Computed values

When MnRh3Al4 in Pmmm is calculated with r2SCAN, the N(EF) is 0.35 per eV per atom.

When SrPdIn3 in Pnma is calculated with r2SCAN, the electric field gradient (EFG) Vzz at strontium nuclei is 3.45 ×10²¹ V/m², the asymmetry parameter η of the Sr EFG tensor is 0.66, the absolute value of the nuclear quadrupole coupling constant of strontium is 25.5 MHz, the position of the highest-frequency peak in the strontium NQR spectrum is 4.09 MHz, the electric field gradient (EFG) Vzz at palladium nuclei is 0.81 ×10²¹ V/m² and the asymmetry parameter η of the Pd EFG tensor is 0.42.

When ZrMnSi2 in Immm is calculated with r2SCAN, the plasma frequency ωp is 1.72 eV, the rms Fermi velocity ⟨v_F²⟩^(1/2) is 2.12 ×10⁵ m/s, the ρ0λ product is 39.0 ×10⁻¹⁶ Ω m², the minimum plasma energy ħω_p is 1.58 eV, the maximum plasma energy ħω_p is 1.96 eV and the resistivity–mean free path product along the best axis is 34.2 ×10⁻¹⁶ Ω m².

We ran r2SCAN on EuCoOSe in P6_3mc and found that its average Eu Bader charge is 1.66 e, its average Co Bader charge is 0.79 e, its average O Bader charge is -1.34 e and its average Se Bader charge is -1.11 e.